Simulation summary

Task: estimate the G0W0 from r²SCAN result for Ga2SiAs (space group P-4m2, tetragonal).
Answer: lifetime of electrons at 2 eV by G0W0 24.1 fs, inelastic mean free path of electrons at 2 eV by G0W0 13.8 nm, inelastic mean free path of electrons at 5 eV by G0W0 2.0 nm, lifetime of holes at 2 eV by G0W0 3.1 fs and inelastic mean free path of holes at 2 eV by G0W0 1.9 nm